Computed values

The band of the C-H stretch of CH bonded to two C and Ru (the higher in wavenumber of 2 such; one mode per cell) at the reacting site after the step Ru(chd)(CO)3 → Ru(chd)(CO)2* + CO (chd = 1,3-cyclohexadiene) on Q³ α-cristobalite SiO₂(101) surface (4.9 SiOH nm⁻²) (1.6 nm² cell) was studied in r2SCAN+rVV10 (remark: such values missed their lab check in r2SCAN+rVV10; the product may have lower forms), where its harmonic normal-mode frequency equals 3175 cm-1, its Morse estimate of the anharmonic vibrational wave number equals 3047 cm-1 and its harmonic wavenumber ν̃ of the deuterated analogue (D instead of H) equals 2351 cm-1.

Within DFT-PBEsol, the band of the bend of SiH bonded to three Si (4 modes per cell) beside the reacting site before the step BH3(g) → BH2* + H* (at two bonded surface atoms (bare Si and bare Si)) on otherwise H-covered Si(110) (1.3 nm² cell) is found to have a harmonic vibrational frequency (intensity-weighted average) of 588 cm-1.

The band of the symmetric C-H stretch of CH3 bonded to C (4 modes per cell) at the reacting site after the step Hf(NEtMe)4 → Hf(NEtMe)3* + NEtMe* on clean p(2×2)-reconstructed Ge(100) surface with asymmetric dimers (1.3 nm² cell) was studied in r2SCAN+rVV10 (remark: the product may have lower forms), where its harmonic vibrational frequency (intensity-weighted average) equals 3005 cm-1, its Morse estimate of the anharmonic vibrational wave number equals 2875 cm-1 and its harmonic wavenumber ν̃ of the deuterated analogue (D instead of H) equals 2162 cm-1.

The band of the Si-N stretch of NH2 bonded to Si (mixed with the motion of the slab's own bonds; the lower in wavenumber of 2 such; one mode per cell) at the reacting site after the step N-H* + Hf(NEtMe)4 → N-Hf(NEtMe)3* + HNEtMe on β-Si3N4(0001) with 6.0 NH2 and 6.0 NH per nm² (1.5 nm² cell) was studied in rev-vdW-DF2 (remark: such values missed their lab check in r2SCAN+rVV10; the product may have lower forms; less sure, as it couples to atoms that were held), where its harmonic normal-mode frequency equals 784 cm-1.

Within r2SCAN+rVV10, the band of the symmetric stretch of H bonded to B and Ru (the higher in wavenumber of 2 such; one mode per cell) at the reacting site after the step BH3 → BH2* + H* on bare Ru(0001) (1.0 nm² cell) (remark: such values missed their lab check in r2SCAN+rVV10; the product may have lower forms) is found to have a harmonic normal-mode frequency of 1890 cm-1 and a harmonic wavenumber ν̃ of the deuterated analogue (D instead of H) of 1397 cm-1.

The band of the Hf-O stretch of OH bonded to Hf (mixed with the symmetric Al-O stretch of OH bonded to two Al and Hf; one mode per cell) at the reacting site after the step O-HfCl3* + H2O → O-HfCl2(OH)* + HCl (earlier: HfCl4 binds at O-H and loses Cl as HCl) on (0001)-oriented α-Al₂O₃ with a hydroxylated surface (15.3 bridging OH sites/nm²) (1.4 nm² cell) was studied in r2SCAN+rVV10 (remark: such values missed their lab check in r2SCAN+rVV10; the product may have lower forms; less sure, as it couples to atoms that were held), where its harmonic normal-mode frequency equals 596 cm-1 and its harmonic wavenumber ν̃ of the deuterated analogue (D instead of H) equals 586 cm-1.

A Zr substitutional on Hf paired with H at an interstitial site in ferroelectric orthorhombic hafnium(IV) oxide (charge -1, C1 symmetry, local vibrational mode: the 2nd highest of 3) was studied in PBEsol at r2SCAN's lattice, where its mode frequency (harmonic) equals 1302 cm-1.

The band of the symmetric N-H stretch of weakly hydrogen-bonded NH2 bonded to Ga (one mode per cell) at the reacting site after the step N-H* + HfCl4 → N-HfCl3* + HCl on GaN(10-10), with one NH2 on each top Ga and one H on each top N (1.0 nm² cell) was studied in r2SCAN+rVV10 (remark: the product may have lower forms), where its harmonic normal-mode frequency equals 3448 cm-1 and its harmonic wavenumber ν̃ of the deuterated analogue (D instead of H) equals 2494 cm-1.

An Al substitutional on La paired with an Al substitutional on La in hexagonal lanthanum sesquioxide (charge 0, Ci but nearly C2h symmetry, local vibrational mode: the 3rd highest of 7) was studied in PBEsol at r2SCAN's lattice (remark: its lab check passed, but had no case like this), where its mode frequency (harmonic) equals 683 cm-1.